r²SCAN predicts that Zn2NCl [Pna21] has a volume of 16.9 Å³/atom. r2SCAN+rVV10 gives P63/mmc Tb(0001) on I41/amd Mo2N(001) a work of separation of 3.44 J/m², a shortest distance across of 2.34 Å and a contact potential of -0.361 eV. r2SCAN+rVV10 predicts that the Pnma Ni2Ge(100)/Pm-3m Ni3Si(110) interface has a work of separation of 3.82 J/m², a shortest distance across of 2.26 Å and a contact potential of 0.266 eV. r2SCAN+rVV10 with HSE06 band edges predicts that P-3m1 La2O3(0001) on Amm2 BaTiO3(100) has a valence offset (film less substrate) of -0.248 eV and a conduction offset (film less substrate) of 1.51 eV. r2SCAN+rVV10 gives the P63/mmc Mg(0001)/Fm-3m Rb2Se(111) interface (remark: this method failed a lab check: work of separation) a work of separation of 0.266 J/m². r2SCAN+rVV10 predicts that the I4/mmm Bi2O2Se(103)/F-43m ZnS(110) interface has a work of separation of 0.613 J/m², a shortest distance across of 1.97 Å and an interface dipole of -0.701 eV. r2SCAN+rVV10 predicts that a BN/arsenene van der Waals heterostructure has a binding energy of 14.2 meV/Å², a spacing of 3.57 Å and an interface dipole of -0.225 eV. r2SCAN+rVV10 gives the Cu3Au(111)/monolayer HfS2 junction a unrelaxed work of separation of 0.890 J/m², a spacing of 2.31 Å, a work function of the contact of 4.80 eV and a change of vacuum level on adding the sheet of 0.242 eV. r2SCAN+rVV10 predicts that the Fm-3m ZrO2(111)/P63/m Ca5P3O12F(0001) interface has a work of separation of 0.778 J/m², a shortest distance across of 2.18 Å and an interface dipole of 1.37 eV. r2SCAN+rVV10 predicts that I4/mmm MoSi2(110) on R-3 MgTiO3(0001) (remark: this method failed a lab check: work of separation) has a work of separation of 0.771 J/m². r2SCAN+rVV10 predicts that the R-3m Ba3As2O8(0001)/Fd-3m Si(111) interface has a shortest distance across of 3.52 Å. HSE06 with spin–orbit coupling gives the GaN/Ga0.875Al0.125N heterojunction on a (10−10) GaN substrate an electron barrier from the first layer into the second of 0.124 eV, a computed first layer's gap of 3.22 eV and a computed second layer's gap of 3.42 eV. r2SCAN+rVV10 gives the Pm-3n Nb3Sn(110)/P-62m NaO(10-10) interface (remark: this method failed a lab check: work of separation) a work of separation of 4.59 J/m². r2SCAN+rVV10 gives the F-43m GaN(100)/Pm-3m KMgF3(100) interface, lattice match 2 a work of separation of 0.987 J/m², a shortest distance across of 1.88 Å and an interface dipole of -0.445 eV. r2SCAN+rVV10 with HSE06 band edges gives P63/mmc Nb2AlC(0001) on Pnma YScO3(110) (remark: this method failed a lab check: a barrier's change between two metals on one substrate) an electron barrier of 2.62 eV and a hole barrier of 3.68 eV. r2SCAN+rVV10 with HSE06 band edges gives Pmmn RuB2(110)/Fm-3m LiH(100) (remark: this method failed a lab check: a barrier's change between two metals on one substrate) an electron barrier of 2.00 eV and a hole barrier of 1.97 eV. r2SCAN+rVV10 gives Rh(001) on orthorhombic perovskite-structured NaTaO3(010) a spacing of 2.23 Å. r2SCAN+rVV10 gives the Pnnm Ti2Se(100)/Cmcm TiSi2(010) interface a work of separation of 3.63 J/m², a shortest distance across of 2.51 Å and a contact potential of -0.420 eV. r²SCAN predicts that Cu3ScO6 [C2/m] has a volume of 11.8 Å³/atom. r2SCAN+rVV10 gives the Fm-3m Au(100)/Ia-3 AgSbF6(100) interface, lattice match 3 a shortest distance across of 2.73 Å and an interface dipole of -0.953 eV. r2SCAN+rVV10 with HSE06 band edges predicts that the Pna21 CdP2(010)/P212121 BaSiO3(001) heterojunction has a valence offset (film less substrate) of 3.17 eV and a conduction offset (film less substrate) of -1.18 eV. r2SCAN+rVV10 with HSE06 band edges gives the Cmcm La3TaO7(110)/P-421m BaS3(101) heterojunction a valence offset (film less substrate) of -1.40 eV and a conduction offset (film less substrate) of 1.08 eV. r2SCAN+rVV10 gives the Fm-3m NbN(100)/I4/mmm Ba3In2O6(001) interface a shortest distance across of 2.00 Å and an interface dipole of 1.29 eV. r2SCAN+rVV10 with HSE06 band edges gives C2/c Nb2O5(100) on Pnma LaGaO3(110) a valence offset (film less substrate) of 0.402 eV and a conduction offset (film less substrate) of -0.995 eV.